Simulation summary

At the r²SCAN level, BaThO3 (P4/mbm) shows a theoretical band gap of 4.05 eV.
At the r²SCAN level, Zr3Mo3GeP2 (P-62m) shows a theoretical band gap of 0.00 eV.
At the HSE06 level, BaBeAlI7 (P1) shows a theoretical band gap of 4.04 eV.
At the GW (G₀W₀@r2SCAN) level, ZnAl3ZrN5 (R3m) (start: r²SCAN) shows a theoretical band gap of 2.63 eV.
According to HSE06, rhombohedral GeSe has a theoretical band gap of 0.64 eV. As measured, GeSe (orthorhombic, Pnma) has a band gap of 1.16 eV.
At the HSE06 level, Li3Cu2In5O10 (R3m) shows a theoretical band gap of 0.63 eV.
At the HSE06 level, ZrSe2Cl2 (C2/m) shows a theoretical band gap of 1.69 eV.
At the HSE06 level, Tl2Ag2SnTe4 (C222) shows a theoretical band gap of 0.27 eV.
According to HSE06, LiScP2O7 (C2) has a theoretical band gap of 7.11 eV.
At the r2SCANh level, KNa(IO3)2 (R3) shows a theoretical band gap of 4.16 eV.
According to r²SCAN, ScNiAsH (P4/nmm) has a theoretical band gap of 0.00 eV.
According to r²SCAN, LiSrBr3 (R3c) has a theoretical band gap of 5.22 eV.
At the vdW-DF3-opt2 level, BiCdO3 (R3) shows a theoretical band gap of 0.82 eV.
At the HSE06 level, LuSBr (Pmmn) shows a theoretical band gap of 3.90 eV.
At the HSE06 level, SrPb2Sb2 (P-3m1) shows a theoretical band gap of 0.15 eV.
At the r2SCANh level, K2YScO4 (C2/m) shows a theoretical band gap of 5.15 eV.
According to HSE06, LiNbF6 (R-3) has a theoretical band gap of 7.61 eV.
According to r2SCAN+rVV10, ordered PtSe0.5S1.5 (R-3m) has a theoretical band gap of 0.95 eV.
According to r²SCAN, BaAuSb (P63/mmc) has a theoretical band gap of 0.00 eV.
At the r²SCAN level, ZrZn2Al (P4/mmm) shows a theoretical band gap of 0.00 eV.
According to r²SCAN, Ra3Pd2PtCd3 (P-62m) has a theoretical band gap of 0.00 eV.
According to HSE06, Cs2Se3 (Imm2) has a theoretical band gap of 1.84 eV.
At the r²SCAN level, Nb2GeB2 (P63/mmc) shows a theoretical band gap of 0.00 eV.
According to HSE06, ThTe2 (P4/nmm) has a theoretical band gap of 0.32 eV.